At the HSE06 level, CuNa2ClBr2 (space group #156) shows a computed minimum vertical band gap of 3.211 eV. At the MACE-MPA-0 (machine-learned potential) level, GaAlAu (space group #216) (remark: without LO-TO splitting) shows an ω_max(Γ) of 216 cm⁻¹. At the GFN1-xTB (tight binding) level, VMoW2S8 (space group #25) (-3% biaxial strain in the (010) plane, other dimensions held) shows an electronic density of states near the Fermi level (within about 0.4 eV) of 0.342 states/eV per atom, a strain energy Es of 17.92 meV atom⁻¹ and an average of the two in-plane principal stresses (tension taken as positive) of -6.264 GPa. According to LDA, magnesium titanium trioxide (space group #99) (at 10 GPa) has a cell parameter a of 3.632 angstrom, a c-axis length of 4.032 angstrom, a density ρ of 3.752 g cm⁻³, a nearest-neighbor distance averaged over all atoms of 1.852 angstrom, a minimum distance from Ti to its nearest neighbors of 1.727 angstrom and a maximum distance from Ti to its first-shell neighbors of 1.727 angstrom. When MgTiO3 (hexagonal, R-3) at ambient pressure is measured, the density is 3.85 g/cm³ (298 K). According to PBE+D4, Zn3CdSO3 (space group #6) (-0.75% biaxial strain in the (001) plane) has a computed band-gap energy of 0.30 eV. According to rigid-ion Morse (force field), ZnMgO2 (space group #123) (-3% biaxial strain in the (001) plane) has a lowest q = 0 optical phonon frequency ν_opt (minus sign if imaginary) of 198.7 cm⁻¹. At the r2SCAN level, cesium bismuth double molybdate (space group #164) (on the lattice of CsInMo2O8) shows an electron effective mass m* of 1.33 m_e. At the PBEsol level, Ag2Ge2O3 (space group #166) (at 3 GPa) shows a lowest q = 0 optical phonon frequency ν_opt (minus sign if imaginary) of -124.1 cm⁻¹. According to PBEsol, Ga3AlPAs3 (space group #6) has a formation enthalpy of -0.36 eV/atom. At the PBEsol level, TiSi3O8 (space group #5) (at 9 GPa) shows a cell parameter a of 6.596 angstrom, a b lattice parameter of 6.458 angstrom, a c-axis length of 6.298 angstrom, a density ρ of 3.220 g cm⁻³ and a nearest-neighbor distance averaged over all atoms of 1.635 angstrom. According to MACE-MPA-0 (machine-learned potential), Sn3TiMg2O10 (space group #8) (+2.25% biaxial strain in the (001) plane, other dimensions held) has a strain energy Es of 13.61 meV atom⁻¹ and an average of the two in-plane principal stresses (tension taken as positive) of 6.995 GPa. At the PBEsol level, ZnMgSe2 (space group #74) shows a density ρ of 5.328 g cm⁻³, a nearest-neighbor distance averaged over all atoms of 2.655 angstrom, a cell parameter a of 7.582 angstrom, a b lattice parameter of 10.73 angstrom and a c-axis length of 7.588 angstrom. According to PBEsol, Nb2Ta8C5 (space group #12) has a minimum distance from Ta to its nearest neighbors of 2.173 angstrom and a maximum distance from Ta to its first-shell neighbors of 2.180 angstrom. According to PBE+D3(BJ), AgH4AsO4 (space group P2/m) has a ⟨dNN⟩ (As site, 6-fold coordination) of 2.186 angstrom. At the CHGNet 0.3.0 (machine-learned potential) level, GeC4Si3 (space group P3m1) (at 10 GPa) shows a mean atomic volume of 10.6 Å³ per atom. At the HSE06@PBE level, CaMg2As2 (space group P-3m1) (+1.6% biaxial strain in the (0001) plane) shows a computed band-gap energy of 1.79 eV.